DFT-r2SCAN run on Nb2MoCu (space group P4/mmm) finished: density of states within about 0.4 eV of the Fermi level = 0.744 states/eV per atom
DFT-PBEsol run on TaW3 (space group Immm, #71) finished: density of states within about 0.4 eV of the Fermi level = 0.399 states/eV per atom
rSCAN run on AlB2-type WB2 (space group P6/mmm, #191) finished: density of states within about 0.4 eV of the Fermi level = 0.431 states/eV per atom
DFT-HSE06 run on Pd3Se (space group Cmcm, #63) finished: density of states within about 0.4 eV of the Fermi level = 0.287 states/eV per atom
DFT (LDA) run on AgInSeS (space group R3m), 1 + 1 superlattice (remark: doubtful: the average over energy may be far from the value at the Fermi level itself, and can even change the other way) finished: density of states within about 0.4 eV of the Fermi level = 0.339 states/eV per atom
DFT-r2SCAN run on Ti6AgAu (space group F4_132, #210), SL with (m, n) = (2, 2) finished: density of states within about 0.4 eV of the Fermi level = 1.072 states/eV per atom
BEEF-vdW run on Rh10SnPb (space group Cmmm, #65), SL with (m, n) = (1, 1) finished: density of states within about 0.4 eV of the Fermi level = 1.275 states/eV per atom
DFT-PBEsol run on SnAu (space group P6/mmm), 1 + 1 superlattice finished: density of states within about 0.4 eV of the Fermi level = 0.497 states/eV per atom
r2SCAN+D3(BJ) run on Ca2Al2Ga2SnGe (space group Cmmm, #65), SL with (m, n) = (1, 1) finished: density of states within about 0.4 eV of the Fermi level = 0.400 states/eV per atom
MS2 run on ordered IrSn0.5Ge0.5 (space group Pmma, #51), SL with (m, n) = (1, 1) finished: density of states within about 0.4 eV of the Fermi level = 0.387 states/eV per atom
DFT-PBEsol run on omega-phase Ti finished: density of states within about 0.4 eV of the Fermi level = 1.145 states/eV per atom
TASK run on Pt2Ni (space group I4/mmm, #139) finished: density of states within about 0.4 eV of the Fermi level = 1.005 states/eV per atom, spin polarisation near the Fermi level = -58.59 %, largest spin moment on one atom = 1.037 μB
DFT-HSE06 run on Ti2CuZn3 (space group R-3m, #166) finished: density of states within about 0.4 eV of the Fermi level = 0.413 states/eV per atom, spin polarisation near the Fermi level = -2.05 %, largest spin moment on one atom = 1.278 μB
DFT-HSE06 run on Ti2Cu5Ni5 (space group Pmma, #51), SL with (m, n) = (2, 2) finished: density of states within about 0.4 eV of the Fermi level = 0.338 states/eV per atom
DFT-r2SCAN run on Zr4Ag (space group I4/mmm) finished: density of states within about 0.4 eV of the Fermi level = 0.956 states/eV per atom
DFT-PBEsol run on Fe4Ni2AlGa (space group P-4m2, #115), SL with (m, n) = (1, 1) finished: density of states within about 0.4 eV of the Fermi level = 0.701 states/eV per atom, spin polarisation near the Fermi level = -27.44 %, largest spin moment on one atom = 2.589 μB, magnetocrystalline anisotropy (positive for an easy axis) = 0.000 meV/atom, magnetocrystalline anisotropy per volume (positive for an easy axis) = 0.003 MJ/m³, orbital moment of the most magnetic element = 0.041 μB